Computed values

According to HSE06+D3, BiSbSe3 (Pnma) has a calculated least direct gap of 1.27 eV, a density of 7.25 g/cm³ and an energy above competing phases of -2 meV/atom.
According to r2SCAN0, HgO₅Si₂ (Pbcn, No. 60) has a calculated least direct gap of 6.42 eV, a density of 4.80 g/cm³ and an energy above competing phases of 32 meV/atom.
According to DFT (r2SCAN), TlOCN (Ima2) has a calculated least direct gap of 2.92 eV and a calculated band gap with spin-orbit coupling of 2.63 eV.
According to r2SCAN+U, Co3Mn7O11 (P21) has a calculated least direct gap of 0.78 eV.